Simulation summary

Calculations on gaseous Co(NH2) (name: amidocobalt) with binary-encounter-Bethe (BEB) theory on Hartree-Fock orbitals with an ωB97M-V threshold (remark: not checked against measurements; Hartree-Fock's electronic state may differ from DFT's; spin-contaminated) yield a total electron-impact ionization cross section Q_ion(50 eV) of 5.80 Å², a total electron-impact ionization cross section Q_ion(70 eV) of 6.06 Å², a total electron-impact ionization cross section Q_ion(100 eV) of 5.94 Å², a total electron-impact ionization cross section Q_ion(200 eV) of 4.98 Å², a total electron-impact ionization cross section Q_ion(500 eV) of 3.17 Å² and a total electron-impact ionization cross section Q_ion(1000 eV) of 2.01 Å².
With one-shot HSE06 on r2SCAN+rVV10 orbitals and geometries, we obtain for a free-standing (001) film of 6 cation layers cut from polar orthorhombic (Pca21) ZrO2 (polar axis c, 1×2 cell, with 2 × (OH⁻ added on the positive face and H⁺ added on the negative face), doped with 1 Ge for Zr per 53 Å² cell, dopants in the outermost cation layer at the polarization's negative face) (remark: not checked against measurements; sensitive to the arrangement of H; the k-mesh can miss a band edge) an ionization potential of the positively poled surface of 7.52 eV, an ionization energy of the negative polar surface of 7.59 eV, an electron affinity (EA) on the face with positive polarisation charge of 2.22 eV, a depth of the conduction band minimum below the vacuum level of the negative polar face of 2.29 eV and a calculated electronic band gap (counting any surface states) of 5.3 eV.
With r2SCAN+rVV10, we obtain for Br adsorbed on clean Al(111), coverage 10.9 nm⁻² (0.83 nm² supercell) (remark: a rebuilt layer, which a real surface needn't reach) an average Bader atomic charge before the modification, for lifted surface Al bonded to 4 of the added Br of 0.01 e and an average Bader atomic charge after the modification, for lifted surface Al bonded to 4 of the added Br of 2.37 e.
Calculations on gaseous TaCl with ωB97M-V//PBE0-D3(BJ) (remark: spin-orbit coupling is treated only roughly; a ground state's spin is unsure; the program warned about an electronic state) yield an energy of the quintet relative to the triplet of 23.8 kJ/mol and a triplet → BS singlet spin-state energy ΔE of 32.2 kJ mol⁻¹.
Calculations on the reaction Al(OAc)3(g) + e⁻ → Al(OAc)2⁺(g) + OAc(g) + 2e⁻ with ωB97M-V//ωB97X-D3(BJ) (remark: not checked against measurements) yield an Eth (thermochemical, 0 K) of 11.47 eV.
Calculations on a Ga atom (bonded to 5 O; 3.28 Å from the defect) at interstitial H (charge +1; as a hydroxyl; nearest metals Ga at 2.4 Å, Ga at 2.4 Å, Ga at 2.7 Å, Ga at 2.8 Å and Ga at 3.0 Å) in amorphous In-Ga-O with In:Ga = 1:2 with HSE06 on r2SCAN geometries (remark: such values missed their lab check; a learned potential made the glass; includes a lasting rearrangement of the glass) yield a ⁷¹Ga quadrupole coupling constant (C_Q) of -14.2 MHz.
Calculations on the reaction O-H* + CoCp2 → O-Co(C5H5)* + CpH (CoCp2 = bis(cyclopentadienyl)cobalt) at a full inhibitor layer of bis(dimethylamino)dimethylsilane (bound by SiMe2(NMe2)2 + H* → SiC4H12N* + C2H7N; 2.1 per nm²), less one molecule per cell, on amorphous SiO2 with 4.1 OH per nm² (1.45 nm² cell) with rev-vdW-DF2//r2SCAN+rVV10 (remark: not checked against measurements; from a constrained structure, not a true saddle; one patch of a glass that a learned potential made; the reference layer relaxed to a lower form; the slab has a lower form) yield a ΔETS (vs. separated reactants) of 0.75 eV, a surface reaction barrier starting from the adsorbed state of 1.37 eV and an increase in TS energy caused by the inhibitor, relative to the uninhibited surface, each at its best site of 0.80 eV.
With B2GP-PLYP-D3(BJ)//ωB97X-D3(BJ), we obtain for gaseous SiEt2Cl2 (name: dichlorodiethylsilane) (remark: the ion is at best metastable) an adiabatic electron affinity (EA_a) of -0.13 eV.
With HISS, we obtain for gallium at the silicon position (Ga_Si) in β-silicon nitride (spin magnetic moments of 1 and 0 μB in charge states 0 and -1, respectively) (remark: such values missed their lab check) a structural relaxation energy of the q = 0 state from the atomic positions of the q = -1 state of 0.90 eV, a Huang–Rhys S of the final charge state 0 after a vertical transition at the geometry of charge state -1 of 14, an effective mode energy in charge state 0, one-dimensional 0/-1 configuration coordinate of 56 meV, a structural relaxation energy of the q = -1 state from the atomic positions of the q = 0 state of 1.04 eV, a Huang–Rhys S of the final charge state -1 after a vertical transition at the geometry of charge state 0 of 14 and an effective mode energy in charge state -1, one-dimensional 0/-1 configuration coordinate of 65 meV.
With HSE06, we obtain for O vacancy in the vicinity of the a-InGaZnO4/a-SiO2 interface (model no. 2) (1.2 Å from interface 1 on the amorphous InGaZnO4 side) (remark: one site in one model; one charge is only metastable; the defect moves or rebonds away from this site; a nearby site is lower; a lower structure may be missing; this method missed its lab check) a +2/+1 CTL referenced to the VBM of amorphous InGaZnO4 of 3.63 eV.
Calculations on a Zn atom (bonded to 4 O; 3.45 Å from the defect) at interstitial H (charge -1; as a hydroxyl; nearest metals Zn at 2.5 Å, In at 2.7 Å, Ga at 2.8 Å, In at 2.8 Å and In at 3.0 Å) in amorphous indium gallium zinc oxide with an atomic ratio of In:Ga:Zn = 1:3:2 with LAK on r2SCAN geometries (remark: such values missed their lab check; a learned potential made the glass; metals trap two of the electrons, and in HSE06 such forms are almost never as stable as charge +1; includes a lasting rearrangement of the glass) yield a ⁶⁷Zn C_Q of -30.5 MHz.
Calculations on the metal atom (of those within 4 Å) whose 1s level changes most at an O vacancy (charge +2) in amorphous indium gallium zinc oxide with an atomic ratio of In:Ga:Zn = 5:1:6 with HSE06 ΔSCF on r2SCAN geometries (remark: not checked against measurements; a learned potential made the glass; without the cell's charged background, about 0.2 eV higher per unit of positive charge; some sites include a lasting rearrangement of the glass) yield a Zn 2p binding energy minus its mean value in the defect-free film (averaged over 8 Zn sites) of 0.43 eV, a minimum Zn 2p core-level binding-energy shift over 8 Zn sites (relative to the Zn mean in the defect-free film) of -0.32 eV and a Zn 2p core-level binding energy shift relative to the Zn average in the defect-free film (maximum over 8 sites where the atom is Zn) of 0.96 eV.
With r2SCAN, we obtain for an Ga atom inserted into amorphous AlN (total cell charge +2, mean over cells of the lowest-energy site) (remark: a learned potential made the glass; charge or spin leaves the guest in some cells) a QTAIM charge of Ga of 1.15 e and a net spin moment of 1 μB.
Calculations on the reaction O-[C4H12NSi]* + HfCl4 → O-HfCl3* + [C4H12NSi]Cl at a full inhibitor layer of bis(dimethylamino)dimethylsilane (bound by SiMe2(NMe2)2 + H* → SiC4H12N* + C2H7N; 1.7 per nm²) on amorphous HfO2 with 6.7×10¹⁴ OH/cm² (surface cell area 1.19 nm²) with r2SCAN+rVV10 (remark: an unconfirmed saddle; one patch of a glass that a learned potential made) yield a Bader net atomic charge of the reacting O at the saddle point of -1.36 e, a Bader net atomic charge of the reacting Si at the saddle point of 2.94 e, a Bader net atomic charge of the reacting Hf at the saddle point of 2.48 e and a Bader net atomic charge of the reacting Cl at the saddle point of -0.70 e.
With ωB97X-D3(BJ), we obtain for gaseous IrCl2(NH2) (name: amidodichloroiridium) a Hirshfeld charge on Ir of 0.17 e, a Hirshfeld charge per Cl atom of -0.14 e and a Hirshfeld fragment charge of the amide (NH2) ligand of 0.12 e.
Calculations on an O atom (bonded to C, and to Cu of the surface) of intact adsorbed HCOOH on bare (111)-oriented copper surface (surface concentration Γ = 1.14 nm⁻²) with RPBE ΔSCF on r2SCAN+rVV10 geometries yield an O 1s BE (vs. EF, one-point calibration to experiment) of 532.15 eV.
With ωB97M-V//ωB97X-D3(BJ), we obtain for the gas-phase ion-pair formation e⁻ + n-C3F7OCF=CF2 → CF3CFCF2OCFCF2⁺ (rearranged) + F⁻ + e⁻ (parent molecule: perfluoro(propyl vinyl ether)) (remark: not checked against measurements; a ground state's spin is unsure) an Eth (thermochemical, 0 K) of 10.66 eV.
Calculations on the O site occupied by H in a stack of amorphous Al2O3 between two TiN(001) contacts (1.9 Å from the terminating plane of the electrode at interface 1, local bonding 3 Al + 1 Ti, density per area 8.6×10¹³ cm⁻²) with LAK (remark: one site in one model; includes another atom's leaving its site; includes a wider rearrangement of the stack; another form of the defect shifts it differently; only its sign was checked against measurements) yield a change in the barrier to electrons at the gate electrode (positive when the effective work function goes up) of 0.18 eV.
Calculations on Y migration by the vacancy mechanism in NiSi in Pnma (on Ni's site, paired with a vacancy of Ni, axes b < a < c) with PBEsol on r2SCAN geometries (remark: not checked against measurements; activation energies built on it missed their lab check) yield an Em along [010] of 2.28 eV, an upper bound on the migration barrier within the (001) plane of 2.98 eV, an upper bound on the barrier to 3D long-range migration, Em of 3.40 eV and an energy of the highest solute–vacancy exchange transition state above the lowest-energy solute–vacancy pair of 2.28 eV.
With HSE06+D3(BJ), we obtain for an O dangling bond (backed by two Hf) with Cl in place of the O near the interface of amorphous HfO2 on monolayer WSe2 (1.1 Å from interface 1 on the amorphous HfO2 side) (remark: one site in one model; not checked against measurements) a passivation reaction energy (negative if exothermic) exchanging atoms with Cl2 molecules and O2 molecules (Fermi level at mid-gap of monolayer WSe2) of 0.89 eV.
Calculations on an isolated slab with 6 metal-atom layers built from bulk antipolar Pbca Hf0.5Zr0.5O2 in the (010) orientation (indices based on a 10.0 × 5.2 × 5.1 Å unit cell, layered Hf/Zr ordering, 2 adsorbed H2O per face, 51 Å² surface cell) with PBEsol on r2SCAN+rVV10 geometries (remark: not checked against measurements) yield an energy with respect to the bulk monoclinic (P21/c) phase and isolated H2O at 0 K of 141.0 meV per cation and a relative energy of the parent bulk polymorph, referenced to bulk monoclinic P21/c of 40.9 meV per cation.
With unimolecular rate theory on PBE0-D3(BJ), we obtain for gaseous O3 (10 Pa in 100 Pa N2) (remark: the same calculation in ωB97M-V missed its lab check on main-group rates) a log10(k_max / s⁻¹) for total one-step unimolecular decomposition at 100 °C, with k_max an upper bound of -1.5, a log10(k_max / s⁻¹) for total one-step unimolecular decomposition at 200 °C, with k_max an upper bound of 0.5, a log10(k_max / s⁻¹) for total one-step unimolecular decomposition at 300 °C, with k_max an upper bound of 1.8, a log10(k_max / s⁻¹) for total one-step unimolecular decomposition at 400 °C, with k_max an upper bound of 2.7 and a temperature at which the upper bound on the total single-step unimolecular decomposition rate constant reaches 0.01 s⁻¹ of 80 °C.
Calculations on the reaction NH2NH* → NHNH* + H* on Rh(111) with rev-vdW-DF2 yield a d(N–H) at the transition state for the bond being cleaved of 1.54 Å, a magnitude of the imaginary vibrational wavenumber at the saddle point, slab kept rigid of 1003 cm^-1, a net charge on the adsorbate at the saddle point (Bader partitioning) of -0.26 e and a ΔE_ZPE‡ for the forward reaction of -0.26 eV.
With CCSD(T)//PBE0-D3(BJ), we obtain for the gas-phase reaction CH2C(OH)CHCO → CH2CCCO + H2O (remark: the same calculation in ωB97M-V missed its lab check on main-group barriers) a one-step enthalpy of activation, 298 K of 270.0 kJ mol⁻¹.